DFT results

a 3-atom Ti cluster on TiN(111), with a full layer of F in the places of the next N (lowest form found, including any reaction with the surface) was studied in r2SCAN+rVV10 (remark: it reacts with the surface, and a lower structure may well be missing; an idealized termination), where its shortest Ti-Ti distance in the cluster equals 2.63 Å, its shortest distance to a surface F atom equals 1.95 Å, its cluster net charge from Bader analysis equals 2.70 e, its net spin magnetization of the cluster by Hirshfeld partitioning equals 0.8 μB and its E_adh, frozen free-cluster reference (positive = bound) equals 8.09 eV.
Ti_5/TaC(100) (clean surface) (lowest-energy flat-lying configuration) was studied in r2SCAN+rVV10, where its shortest Ti-Ti distance in the cluster equals 2.79 Å, its shortest distance to a surface C atom equals 1.98 Å, its cluster net charge from Bader analysis equals 3.09 e, its net spin magnetization of the cluster by Hirshfeld partitioning equals 5.5 μB and its E_adh, frozen free-cluster reference (positive = bound) equals 15.90 eV.